formula & space group & system & theory & remark & result \\
\hline
Be$_2$Cd$_3$SSe$_4$ & Imm2 & - & DFT (PBEsol) & - & formation energy -0.62 eV/atom \\
KNiRhCl$_6$ & P312 & - & DFT (PBEsol) & - & volume 24.9 Å³/atom \\
keatite (SiO2) & P43212 & -1.5% uniaxial strain along [110] & PET-OMat-S (machine-learned potential) & - & energy relative to the unstrained cell 0.668 meV/atom; uniaxial stress, positive in tension -0.935 GPa \\
LaAu4Ga3 & P4/mmm & - & WC & - & density of states within about 0.2 eV of the Fermi level 0.481 states/eV per atom \\
YAlN$_2$ & C2/m & - & r2SCAN meta-GGA & - & mean distance from the Y site to its 6 nearest neighbours 2.353 Å \\
AgCuSnTe3 & P21/m & - & SevenNet-l3i5 (machine-learned potential) & - & bulk modulus 35 GPa \\
MoPt$_3$ & Pmmm & - & MACE-MPA-0 (machine-learned potential) & - & bulk modulus 283 GPa \\
W$_4$CoGaS$_8$ & F$\bar{4}$3m & - & MACE-MPA-0 (machine-learned potential) & - & volume 17.3 Å³/atom \\
PdCo$_2$PtSn$_2$ & P3m1 & with the lattice vectors of PdCo$_2$PtGe$_2$ & PBEsol+SOC & - & density of states within about 0.2 eV of the Fermi level 0.653 states/eV per atom \\
LuNb$_2$Al$_4$ & I4/mmm & (001) biaxial strain, ε$_∥$ = +3%, ε$_⊥$ = 0 & r2SCAN meta-GGA & - & mean distance to the nearest neighbour 2.776 Å; shortest distance from Lu to its first shell of neighbours 3.036 Å; longest distance from Lu to its first shell of neighbours 3.770 Å \\
ZnB₂C₈N₈ & P3̄m1 & - & PBEsol+D3(BJ) & doubtful: it includes the strain energy of another functional's geometry & formation energy 0.30 eV/atom \\
La$_3$Ru$_2$Ge$_3$ & C2/m & biaxial ε$_∥$ = +2%, (010) plane & SOGGA & - & density of states within about 0.2 eV of the Fermi level 0.501 states/eV per atom \\
TaMo$_2$ & Cmmm & - & r2SCAN meta-GGA & - & volume 16.4 Å³/atom \\
Ba$_4$MgAgSn$_4$ & Cm & +2.25% shear deformation between [100] and [010] & r2SCAN meta-GGA & - & density of states within about 0.2 eV of the Fermi level 0.401 states/eV per atom; energy relative to the unstrained cell 1.165 meV/atom; shear stress 0.474 GPa \\
BaCoZnAl & R3m & biaxial ε$_∥$ = +3%, (11$\bar{2}$0) plane & DFT-LDA & - & calculated band gap 0.00 eV \\
SrBi$_2$PbO$_6$ & R3 & - & SCAN & - & formation energy -1.56 eV/atom \\
ordered Mg$_{0.5}$Hg$_{0.5}$Se & P$\bar{4}$m2 & - & r2SCAN meta-GGA & - & shear modulus (Hill average) 15.58 GPa; Young's modulus (Hill average) 42.34 GPa; elastic constant C11 76.75 GPa; elastic constant C12 30.78 GPa; elastic constant C13 44.13 GPa \\
TiS & P-6m2 & - & vdW-DF3-opt2 & - & density of states within about 0.2 eV of the Fermi level 0.192 states/eV per atom; mean Fermi velocity 2.231 10⁵ m/s \\
La$_2$GdAg & I4/mmm & - & PET-OMat-S (machine-learned potential) & - & lowest optical phonon at the zone centre (negative if imaginary) 49.08 cm⁻¹ \\
Hf$_5$Os$_4$Co & P4/mmm & biaxial ε$_∥$ = +3%, (001) plane & HSEsol & - & calculated band gap 0.00 eV \\
KLuTe$_2$ & R$\bar{3}$m & - & DFT (PBEsol) & - & formation energy -1.32 eV/atom \\
ordered Ba$_{0.5}$Ca$_{1.5}$Pd$_3$Cu & R3m & - & MACE-MPA-0 (machine-learned potential) & - & lowest optical phonon at the zone centre (negative if imaginary) 57.72 cm⁻¹ \\
RbNa$_2$P & R3m & - & PET-MAD-S 1.6 (machine-learned potential) & - & lowest optical phonon at the zone centre (negative if imaginary) 55.20 cm⁻¹ \\
Y4Ru2NiGa & R-3m & on the lattice of Sc4Ru2NiGa & DFT (PBEsol) & - & density of states within about 0.2 eV of the Fermi level 0.584 states/eV per atom \\